{"formula": "(11-20)-oriented In2AlSb3 surface", "sg": "P3m1", "case": "4.5 Å film", "xc": "PBE0@PBE", "ionization potential [eV]": 5.54}
{"formula": "AlCo", "sg": "P4/mmm", "xc": "EAM (force field)", "remark": "doubtful: the cell and its end members may not have kept one structure", "mixing enthalpy (reference states: Al and Co, both in space group Fm-3m) [meV per atom]": -642.4}
{"formula": "Ca2Sn", "sg": "Pnma", "case": "Y atom occupying a Ca lattice site (4-fold site), 1 in 16", "xc": "SevenNet-l3i5 (machine-learned potential)", "substitution energy [eV]": 0.11}
{"formula": "(11-20)-oriented CdHgSTe surface", "sg": "P3m1", "case": "6.6 Å film", "xc": "HSE", "ionization potential [eV]": 6.06}
{"formula": "PtNiGe", "sg": "Pmmn", "xc": "r²SCAN", "volume [Å^3/atom]": 13.9}
{"formula": "FeCo4Pd", "sg": "Cm", "xc": "EAM (force field)", "polycrystalline shear modulus in the Voigt-Reuss-Hill approximation [GPa]": 52.75, "E_VRH [GPa]": 143.4, "largest normal-mode wavenumber at the simulation cell's Brillouin-zone center [cm-1]": 297.2, "enthalpy of mixing ΔH_mix from the Cm end members FeCo5 and FePd5 [meV per atom]": 28.87, "νH": 0.359, "longitudinal wave speed cL in a polycrystal [km s⁻¹]": 5.085}
{"formula": "MoCrAl", "sg": "I4mm", "case": "neutral C interstitial, 27-atom cell, from the pure elements", "xc": "GGA-PBE", "remark": "doubtful", "formation energy E_f [eV]": 0.12}
{"formula": "HfZr2TiO8", "sg": "I-42m", "xc": "r²SCAN", "a-axis lattice constant [Å]": 5.033, "unit-cell parameter c [Å]": 10.40}